DFT results

| Crystal | Space group | System | Theory | Result |
|---|---|---|---|---|
| Pb$_{4}$SnS$_{5}$ | C2/m | - | DFT-HSE06 | calculated minimum vertical band gap 0.578 eV |
| Hf$_{5}$Si$_{3}$ | P6$_{3}$/mcm | - | optB86b-vdW | mean density of states in a window of roughly ±0.4 eV centred on E$_{F}$ 0.494 states/eV per atom |
| corundum-type Ti2O3 | R-3c | Y substituting for Ti, 1 in 16 | r²SCAN+D3(BJ)-ATM | mean density of states in a window of roughly ±0.4 eV centred on E$_{F}$ 0.454 states/eV per atom |
| LuCd | - | (110) film, about 13 Å thick, with Hg for the outermost Cd | WC | mean density of states in a window of roughly ±0.2 eV centred on E$_{F}$ 0.771 states/eV per atom |